DFT results

Compound & Space group & Functional & Remark & Bulk modulus [GPa] \\
\hline
CsNa4H5 & C2/m & GGA-PBEsol & - & 15 \\
tetragonal Al4InN5 & I-4m2 & HSE & - & 197 \\
rhombohedral Al3InPSb3 & R3m & GGA-PBEsol & - & 57 \\
tetragonal Al3Co2Mn & P4/mmm & r²SCAN & doubtful & 125 \\
cubic Zn3BeS4 & P-43m & GGA-PBEsol & - & 84 \\
rhombohedral ZrSc2CaO6 & R3 & GGA-PBEsol & - & 160 \\
YZn2Si2 & C2/m & GGA-PBEsol & - & 96 \\
YLu3Zn2In2 & I4mm & HSE & - & 64 \\
rhombohedral V2MoS6 & R-3 & r2SCAN+rVV10 & - & 50 \\
orthorhombic CuIrWV & Pmmm & HSE & - & 275 \\
tetragonal Rh3Ti2Y & P4/mmm & GGA-PBEsol & - & 162 \\
tetragonal Ag3Lu2Ba & P4/mmm & PET-OMat-S (machine-learned potential) & - & 46 \\